Simulation summary

CuRh in P4/mmm; r²SCAN (remark: doubtful: it includes the strain energy of another functional's geometry); mixing energy relative to Rh and Cu in the Fm-3m structure 146.7 meV/atom